DFT results

ScGe3 in Cmcm, No. 63, Va_Ge^{×} center (site 3 of 3), 32-atom supercell
functional: DFT (LDA)
density of states within about 0.4 eV of the Fermi level: 0.387 states/eV per atom

BaPt3As in C2/c
functional: r2SCAN+SOC
density of states within about 0.4 eV of the Fermi level: 0.448 states/eV per atom

ordered Hf0.5Zr0.5Ta2 in F-43m, No. 216
functional: BEEF-vdW
density of states within about 0.4 eV of the Fermi level: 1.883 states/eV per atom

MgLa3O in Pm-3m, No. 221
functional: DFT-r2SCAN
density of states within about 0.4 eV of the Fermi level: 0.826 states/eV per atom

Y6AsSe5 in C2/m, No. 12, N_Se center (site 2 of 3), sublattice concentration 1/15
functional: r2SCAN+rVV10+SOC
density of states within about 0.4 eV of the Fermi level: 0.397 states/eV per atom

InBi (indium monobismuthide) in P4/nmm, No. 129, Si_Bi center, doped with 25% silicon
functional: DFT (LDA)
density of states within about 0.4 eV of the Fermi level: 0.427 states/eV per atom

SrMgPdSi2 in I-4m2, No. 119, Pt_Pd center, sublattice concentration 1/5
functional: SCAN+rVV10
density of states within about 0.4 eV of the Fermi level: 0.328 states/eV per atom

ordered Sn1.5Si5.5C in P3m1, No. 156, P_Si center (site 10 of 11), doped with 2.27% phosphorus
functional: HISS
remark: doubtful: the cells may differ in a second way, such as a distortion that only some of them made, so their differences needn't come from the stated change
density of states within about 0.4 eV of the Fermi level: 0.083 states/eV per atom

HfNb3V2N6 in P3m1, No. 156, Va_N^{×} center (site 1 of 6), 48-atom supercell
functional: DFT-r2SCAN
density of states within about 0.4 eV of the Fermi level: 0.365 states/eV per atom

Zr2AuC in P21/m, No. 11, Va_C^{×} center, 32-atom supercell
functional: HSE12
density of states within about 0.4 eV of the Fermi level: 0.399 states/eV per atom

PtPd4Cu4 in I4/mmm, neutral Cu vacancy, 27-atom cell
functional: DFT-HSE06
density of states within about 0.4 eV of the Fermi level: 0.487 states/eV per atom

ScZrRuFe in F-43m, Hf substituting for Zr, 1 in 8
functional: DFT-HSE06
remark: doubtful
density of states within about 0.4 eV of the Fermi level: 0.418 states/eV per atom

HfTi2N4 in Cmcm
functional: HSEsol
density of states within about 0.4 eV of the Fermi level: 0.032 states/eV per atom

RuPt6Pd in P4/mmm, No. 123, Cu_Pd center, sublattice concentration 1/4
functional: DFT-r2SCAN
density of states within about 0.4 eV of the Fermi level: 1.335 states/eV per atom

Ta2Te3, Se_Te center (site 1 of 3) in a sheet, sublattice concentration 1/18
functional: r2SCAN+SOC
density of states within about 0.4 eV of the Fermi level: 0.336 states/eV per atom

Hf3Ta2S3Se7 in P3m1, Cl substituting for Se (site 4 of 7), 1 in 21
functional: r2SCAN+SOC
density of states within about 0.4 eV of the Fermi level: 0.352 states/eV per atom

K2NbRuO6 in Fm-3m, No. 225, C_i^{×} center, 30-atom supercell
functional: r2SCAN+rVV10
density of states within about 0.4 eV of the Fermi level: 0.430 states/eV per atom

Ir2AuZn3 in Cmmm, No. 65, Va_Ir^{×} center, 24-atom supercell
functional: DFT-r2SCAN
density of states within about 0.4 eV of the Fermi level: 0.279 states/eV per atom

MoPt2Si3 in Pmc21, neutral Pt-on-Si antisite (next to 2 Mo, 4 Pt and 2 Si), 24-atom cell
functional: WC
density of states within about 0.4 eV of the Fermi level: 0.367 states/eV per atom

CoPd in P-6m2, No. 187
functional: AM05
density of states within about 0.4 eV of the Fermi level: 1.128 states/eV per atom
spin polarisation near the Fermi level: -58.52 %
largest spin moment on one atom: 1.975 μB
experiment: CoPd (phase not stated): ordered moment = 1.97 μB (for Co, neutron diffraction)

Mg2Pt3Si in R-3m, No. 166
functional: DFT-r2SCAN
density of states within about 0.4 eV of the Fermi level: 0.245 states/eV per atom
shear modulus (Hill average): 73.03 GPa
Young's modulus (Hill average): 191.1 GPa
elastic constant C11: 293.3 GPa
elastic constant C12: 102.5 GPa
elastic constant C13: 97.62 GPa

Hf2PtAl2 in P4/mbm, neutral Hf-on-Pt antisite, 40-atom cell
functional: DFT-PBEsol
density of states within about 0.4 eV of the Fermi level: 0.520 states/eV per atom

La2Au7Al3 in P2/m, No. 10, B_i^{×} center, 24-atom supercell
functional: mBEEF
density of states within about 0.4 eV of the Fermi level: 0.394 states/eV per atom

TaMn4Zn in F-43m, No. 216
functional: BLYP
density of states within about 0.4 eV of the Fermi level: 1.207 states/eV per atom
spin polarisation near the Fermi level: 22.32 %